Calculated properties

With r²SCAN+rVV10 with HSE06 band edges, we obtain for a film of Na2PtO2(001) on tetragonal HfO2(100), coincidence cell 3 a valence offset (film less substrate) of 2.19 eV and a conduction offset (film less substrate) of -0.923 eV.
With r²SCAN+rVV10 with HSE06 band edges, we obtain for P21/c HfO2(11-1) on Fm-3m SrTe(100) a valence offset (film less substrate) of -2.98 eV and a conduction offset (film less substrate) of 0.489 eV.
Calculations on P41212 TeO2(101) on R-3c AlF3(10-11), fit 2 with r²SCAN+rVV10 with HSE06 band edges yield a valence offset (film less substrate) of 3.54 eV and a conduction offset (film less substrate) of -3.09 eV.
With r²SCAN+rVV10 with HSE06 band edges, we obtain for a film of TiNiSn(110) on BaSnO3(110) a valence offset (film less substrate) of 2.56 eV and a conduction offset (film less substrate) of 0.569 eV.
With r²SCAN+rVV10 with HSE06 band edges, we obtain for a film of HfSiO4(100) on CaF2(111) a valence offset (film less substrate) of 1.22 eV and a conduction offset (film less substrate) of -0.979 eV.
With r²SCAN+rVV10 with HSE06 band edges, we obtain for a film of ZnSnP2(110) on tetragonal BaTiO3(110) a valence offset (film less substrate) of 3.10 eV and a conduction offset (film less substrate) of 1.53 eV.
Calculations on a film of CsCl(110) on InP(110) with r²SCAN+rVV10 with HSE06 band edges yield a valence offset (film less substrate) of -2.90 eV and a conduction offset (film less substrate) of 2.30 eV.
Calculations on a film of Ca2SiO4(100) on RbTbSe2(10-11) with r²SCAN+rVV10 with HSE06 band edges (remark: 4f levels left out) yield a valence offset (film less substrate) of -0.956 eV and a conduction offset (film less substrate) of 2.44 eV.
Calculations on a film of Na2O(111) on Si(111) with r²SCAN+rVV10 with HSE06 band edges yield a valence offset (film less substrate) of -0.497 eV and a conduction offset (film less substrate) of 1.98 eV.
With r²SCAN+rVV10 with HSE06 band edges, we obtain for a film of SrNb2O6(010) on CdTe(110) a valence offset (film less substrate) of -2.82 eV and a conduction offset (film less substrate) of 0.395 eV.
With r²SCAN+rVV10 with HSE06 band edges, we obtain for a film of InNbO4(010) on Ba2PCl(0001) a valence offset (film less substrate) of -3.83 eV and a conduction offset (film less substrate) of -0.776 eV.
With r²SCAN+rVV10 with HSE06 band edges, we obtain for Cmcm Sr3Sn2O7(100) on C2/m Ga2O3(100) a valence offset (film less substrate) of 0.627 eV and a conduction offset (film less substrate) of 0.589 eV.
With r²SCAN+rVV10 with HSE06 band edges, we obtain for F-43m YNiBi(110) on Fm-3m MgSe(100) a valence offset (film less substrate) of 2.12 eV and a conduction offset (film less substrate) of -0.196 eV.
With r²SCAN+rVV10 with HSE06 band edges, we obtain for a film of CaSnF6(01-12) on Ta3N5(001) a valence offset (film less substrate) of -6.45 eV and a conduction offset (film less substrate) of -0.712 eV.
With r²SCAN+rVV10 with HSE06 band edges, we obtain for Ia-3d Y3Al5O12(110) on Pm-3m BaZrO3(110) a valence offset (film less substrate) of -0.460 eV and a conduction offset (film less substrate) of 1.11 eV.
Calculations on 4H SiC(11-20) on Cmc21 Zn2PN3(100) with r²SCAN+rVV10 with HSE06 band edges yield a valence offset (film less substrate) of 1.51 eV and a conduction offset (film less substrate) of 0.437 eV.
With r²SCAN+rVV10 with HSE06 band edges, we obtain for a film of Bi4Ge3O12(110) on AlSb(110) a valence offset (film less substrate) of -2.35 eV and a conduction offset (film less substrate) of 0.682 eV.
Calculations on a film of Ba2NF(0001) on InSe(0001) [P63/mmc] with r²SCAN+rVV10 with HSE06 band edges yield a valence offset (film less substrate) of 0.905 eV and a conduction offset (film less substrate) of 1.62 eV.
Calculations on a film of AlAs(110) on hexagonal GaN(11-20) with r²SCAN+rVV10 with HSE06 band edges yield a valence offset (film less substrate) of 1.11 eV and a conduction offset (film less substrate) of -0.107 eV.
With r²SCAN+rVV10 with HSE06 band edges, we obtain for a film of Cu2CdSiTe4(103) on AlSb(110), coincidence cell 2 a valence offset (film less substrate) of 0.141 eV and a conduction offset (film less substrate) of -0.274 eV.
With r²SCAN+rVV10 with HSE06 band edges, we obtain for a film of ZnSiO3(100) on NbBO4(110) a valence offset (film less substrate) of 0.00429 eV and a conduction offset (film less substrate) of 1.25 eV.
With r²SCAN+rVV10 with HSE06 band edges, we obtain for F-43m InAs(110) on F-43m CdSe(110) a valence offset (film less substrate) of 0.809 eV and a conduction offset (film less substrate) of -0.290 eV.
Calculations on a film of PtP2(110) on BeS(110) with r²SCAN+rVV10 with HSE06 band edges yield a valence offset (film less substrate) of 1.38 eV and a conduction offset (film less substrate) of -0.943 eV.
With r²SCAN+rVV10 with HSE06 band edges, we obtain for a film of Ca4As2O(103) on Sb2Se3(100) a valence offset (film less substrate) of 0.0491 eV and a conduction offset (film less substrate) of 0.568 eV.